formula & space group & theory & result \\
\hline
orthorhombic AgICl$_4$ & Ibam, No. 72 & r2SCAN+D4 & cell volume per atom 27.3 A^3/atom \\
tetragonal NaLi$_2$Sn$_2$ & I4/mmm, No. 139 & a learned potential, on a structure that the potential relaxed and DFT didn't & equilibrium volume V$_0$ from ML force field relaxation only (no DFT relaxation) 21.02 A^3/atom; MLIP formation energy (MLIP-relaxed structure, no DFT relaxation) -0.300 eV atom⁻¹; MLP-predicted formation energy with respect to competing phases for a structure relaxed by the MLP only, without DFT 53 meV atom⁻¹ \\
orthorhombic OsSbAs & Pmn2$_1$, No. 31 & DFT (r2SCAN) & magnetic moment 0.00 Bohr magnetons per atom \\
rock-salt ScSe & Fm-3m & r2SCAN+rVV10 & formation energy -1.83 eV atom⁻¹ \\